Computed values

GaN–a-Sc0.8Ga0.2O1.5 interface; r²SCAN (remark: a learned potential made the glass); dielectric film density: 3.927 g/cm^3; high-frequency dielectric constant of the insulator: 4.002
1L-MoS2–a-Al0.9Ta0.1O1.6 interface; r²SCAN (remark: a learned potential made the glass; this method failed its lab check); dielectric film density: 3.754 g/cm^3; high-frequency dielectric constant of the insulator: 2.881
amorphous Sc0.7Al0.3O1.5 on InSb; r²SCAN (remark: a learned potential made the glass; this method failed its lab check); dielectric film density: 3.483 g/cm^3; high-frequency dielectric constant of the insulator: 3.746
Ge–a-ScO0.91N0.39 interface; r²SCAN (remark: a learned potential made the glass; this method failed its lab check); dielectric film density: 3.646 g/cm^3; high-frequency dielectric constant of the insulator: 5.119
1L-MoSe2–a-Sc2O3 interface; r²SCAN (remark: a learned potential made the glass; this method failed its lab check); dielectric film density: 3.718 g/cm^3; high-frequency dielectric constant of the insulator: 4.258
4H-SiC–a-ScO1.29N0.14 interface; r²SCAN (remark: a learned potential made the glass); dielectric film density: 3.642 g/cm^3; high-frequency dielectric constant of the insulator: 4.440
Si–a-Sr0.7Ge0.3O1.3 interface; r²SCAN (remark: a learned potential made the glass; this method failed its lab check); dielectric film density: 4.256 g/cm^3; high-frequency dielectric constant of the insulator: 2.949
4H-SiC–a-Al0.9Si0.1O1.33N0.15 interface; r²SCAN (remark: a learned potential made the glass); dielectric film density: 2.936 g/cm^3; high-frequency dielectric constant of the insulator: 2.798
Ga2AsP–a-AlN interface; r²SCAN (remark: a learned potential made the glass; this method failed its lab check); dielectric film density: 2.978 g/cm^3; high-frequency dielectric constant of the insulator: 4.407
GaN–a-Nb2Zr2O9 interface; r²SCAN (remark: a learned potential made the glass); dielectric film density: 4.504 g/cm^3; high-frequency dielectric constant of the insulator: 4.308
GaN–a-SrO interface; r²SCAN (remark: a learned potential made the glass); dielectric film density: 4.264 g/cm^3; high-frequency dielectric constant of the insulator: 3.365
Si–a-AlO0.6N0.6 interface; r²SCAN (remark: a learned potential made the glass; this method failed its lab check); dielectric film density: 3.007 g/cm^3; high-frequency dielectric constant of the insulator: 3.534
amorphous Ba0.7Sc0.3O1.15 on GaAs; r²SCAN (remark: a learned potential made the glass; this method failed its lab check); dielectric film density: 4.740 g/cm^3; high-frequency dielectric constant of the insulator: 3.518
GaAs–a-Sc2O3 interface; r²SCAN (remark: a learned potential made the glass; this method failed its lab check); dielectric film density: 3.718 g/cm^3; high-frequency dielectric constant of the insulator: 4.258
amorphous Al0.7Ga0.3O1.5 on Ge; r²SCAN (remark: a learned potential made the glass; this method failed its lab check); dielectric film density: 3.604 g/cm^3; high-frequency dielectric constant of the insulator: 2.867
4H-SiC–a-Ti0.7Ta0.3O2.15 interface; r²SCAN (remark: a learned potential made the glass); dielectric film density: 4.499 g/cm^3; high-frequency dielectric constant of the insulator: 4.361